r2SCAN meta-GGA gives an O atom (bonded to 1 In and 3 Zn; 3.99 Å from the defect) at an O vacancy holding two H (charge +2; as one H on metal and a hydroxyl; the missing O was bonded to 3 Zn; nearest metals Zn at 1.8 Å, Zn at 2.2 Å, Zn at 2.5 Å, Zn at 3.2 Å and In at 3.7 Å) in amorphous InGaZnO4 quenched at 270 K/ps (remark: such values missed their lab check; a learned potential made the glass) a quadrupole coupling C_Q of ¹⁷O of -0.97 MHz and a field-gradient asymmetry η of 0.80.
rev-vdW-DF2 gives AlHCl adsorbed on Mo(110) (remark: some starts fell apart, so it may be short-lived) a shortest bond from adsorbate Al to surface Mo of 2.58 Å, a shortest bond from adsorbate H to surface Mo of 1.82 Å, a Al-Cl bond length within the adsorbate of 2.11 Å and a Al-H bond length within the adsorbate of 1.80 Å.
HSE06 on r²SCAN geometries gives an O atom (bonded to 2 In, 1 Ga and 1 Zn; 3.96 Å from the defect) at an O vacancy holding two H (charge 0; as two H on metals; the missing O was bonded to 3 In; nearest metals In at 1.9 Å, In at 2.2 Å, In at 2.3 Å, Zn at 2.9 Å and Zn at 3.2 Å) in amorphous indium gallium zinc oxide with an atomic ratio of In:Ga:Zn = 4:2:3 (remark: such values missed their lab check; a learned potential made the glass) a quadrupole coupling C_Q of ¹⁷O of 2.51 MHz.
binary-encounter-Bethe (BEB) theory on Hartree-Fock orbitals with an ωB97M-V threshold predicts that gaseous AlH3(PMe3) (name: trihydrido(trimethylphosphine)aluminium) (remark: not checked against measurements) has an electron-impact ionization rate coefficient (Maxwellian electrons, kT = 2 eV) of 6.8e-16 m³/s, an electron-impact ionization rate coefficient (Maxwellian electrons, kT = 3 eV) of 4.8e-15 m³/s, an electron-impact ionization rate coefficient (Maxwellian electrons, kT = 5 eV) of 2.8e-14 m³/s and an electron-impact ionization rate coefficient (Maxwellian electrons, kT = 10 eV) of 1.3e-13 m³/s.
r²SCAN+rVV10 predicts that the etch step (*Ge)3GeH + NH3(g) → (*Ge)2GeH(NH2) + *GeH (NH3 breaking the Ge-Ge back bond) on H-covered Ge(111) with one adatom bound to each topmost Ge (1.25 nm² supercell) (remark: this method missed its lab check on barriers) has an activation barrier (from the adsorbed state) of 2.06 eV, a transition-state energy (relative to the separated reactants) of 1.93 eV, a reverse barrier of 0.73 eV and an overall barrier (largest rise from any state to a later one) of 2.06 eV.
B3LYP-D4/C-PCM predicts that the third transition state in the aqueous cleavage of the Ta-O bond of TaO(OH)2-OTaO(OH)2 (a cluster model of Ta2O5) by H3PO4 (3 further explicit waters, etchant at 1 mol/L, a path on which the metal first binds the new group; at this point: Ta-O breaks) has a Ta-O distance (bond to the leaving group) of 2.999 Å and a magnitude of the imaginary frequency of 72 cm-1.
r²SCAN-D4/SMD//B3LYP-D4 with no outer waters predicts that the aqueous half-reaction [Sn(OH)3(H2O)3]⁺ + 2 H⁺ + 2 e⁻ ⇌ [Sn(OH)(H2O)3]⁺ + 2 H2O (remark: the same calculation in ωB97M-V/SMD missed its lab check; the method's mean absolute error on like measurements is 0.26 V) has a standard reduction potential vs SHE of 0.28 V.
RPBE-D3//r²SCAN+rVV10 predicts that SiH4/a-HfO2, clean amorphous surface (coverage 0.84 per nm², reacted: split into SiH3 (on O) and H (on Hf), 1 Si-H bond opened) (remark: not checked against measurements; one small patch, and a learned potential made the glass; other products may be lower) has a reactive adsorption energy from the gas (negative if exothermic) of -1.00 eV.